Task: estimate the DFT (LDA) result for a (10-10)-oriented Ba1 In1 Rh2 surface in #166 (5.3 Å thick layer).
Answer: work function Φ 2.39 eV

Q: What does hybrid DFT (HSE06) give for a 2D sheet of S8 Sn1 Ta1 W2?
A: The work function Φ is 6.18 eV.

Q: What does SOGGA give for a (001)-oriented Ge4 Ir2 Pt1 surface in #12 (5.6 Å thick layer)?
A: The work function Φ is 4.54 eV.

Q: What does DFT (r2SCAN) give for the (0001) surface of Ti6Bi2N in P-3m1 (4.8 Å film)?
A: The work function Φ is 3.98 eV.

Task: estimate the DFT (PBEsol) result for a film with its surfaces parallel to the (11-20) planes of Ti2O3 (titanium sesquioxide) (≈8 Å thick, O → Se substitution at the outermost O sites).
Answer: work function Φ 4.70 eV

Task: estimate the DFT (r2SCAN) result for a (10-10)-oriented Ga1 Rh1 Zr1 surface in #189 (6.2 Å thick layer).
Answer: work function Φ 3.86 eV

Q: What does HISS give for a film with its surfaces parallel to the (11-20) planes of Ga1 Ge1 Mg4 Pt2 (about 11 Å thick, orientation given in the ordered crystal's axes, with cadmium in place of the outermost magnesium)?
A: The work function Φ is 4.56 eV.

Q: What does BEEF-vdW give for a (010)-oriented Ag3 Pt1 surface in #12 (4.2 Å thick layer)?
A: The work function Φ is 4.62 eV.

Q: What does DFT (LDA) give for the (001) surface of Pb2SnS3 in Immm (18.6 Å film)?
A: The work function Φ is 4.18 eV.

Task: estimate the DFT (PBEsol) result for a (001)-oriented N4 Sc1 Zr4 surface in #87 (4.5 Å thick layer).
Answer: work function Φ 2.63 eV

Task: estimate the DFT (PBEsol) result for a (110)-oriented In1 Se4 Sn3 surface in #123 (8.9 Å thick layer).
Answer: work function Φ 4.27 eV

Task: estimate the DFT (r2SCAN) result for a film with its surfaces parallel to the (110) planes of Cu1 Fe2 Zr3 (thickness ≈ 9 Å).
Answer: work function Φ 4.02 eV

Q: What does r²SCAN+SOC give for a (101)-oriented Cu1 Rh5 surface in #123 (10.4 Å thick layer)?
A: The work function Φ is 4.67 eV.

Task: estimate the hybrid DFT (HSE06) result for a (110)-oriented Au2 La1 surface in #74 (5.9 Å thick layer).
Answer: work function Φ 3.43 eV

Task: estimate the r²SCAN+SOC result for a (101)-oriented Ag5 Mg4 Zr1 surface in #123 (12.4 Å thick layer).
Answer: work function Φ 3.82 eV

Q: What does DFT (PBEsol) give for a film with its surfaces parallel to the (100) planes of Sn1 Te5 (≈11 Å thick, Te → Se substitution at the outermost Te sites)?
A: The work function Φ is 5.50 eV.

Task: estimate the HSE12s result for the (110) surface of TiRh5Ga4 in P4/mmm (8.3 Å film).
Answer: work function Φ 4.70 eV

Task: estimate the AM05 result for a film with its surfaces parallel to the (100) planes of ZrS (zirconium monosulfide) (≈9 Å thick, S → Te substitution at the outermost S sites).
Answer: work function Φ 3.65 eV

Q: What does DFT (r2SCAN) give for a (110)-oriented Ca1 F6 Tc1 surface in #225 (8.8 Å thick layer)?
A: The work function Φ is 5.03 eV.

Q: What does DFT (PBEsol) give for a (010)-oriented Cu3 Ni1 Pt1 surface in #44 (3.5 Å thick layer)?
A: The work function Φ is 4.85 eV.

Task: estimate the hybrid DFT (HSE06) result for a (11-20)-oriented Ag3 Cu1 surface in #187 (7.0 Å thick layer) (remark: doubtful: the cells may differ in a second way, such as a distortion that only some of them made, so their differences needn't come from the stated change).
Answer: work function Φ 4.20 eV

Task: estimate the HISS result for the (101) surface of SrNi2Si2 in I4/mmm (3.7 Å film).
Answer: work function Φ 4.54 eV

Task: estimate the DFT (LDA) result for a (110)-oriented Au1 Nb5 Pd4 surface in #123 (3.9 Å thick layer).
Answer: work function Φ 4.18 eV

Task: estimate the DFT (PBEsol) result for a (11-20)-oriented In6 Mg1 Sn2 surface in #164 (10.3 Å thick layer).
Answer: work function Φ 3.82 eV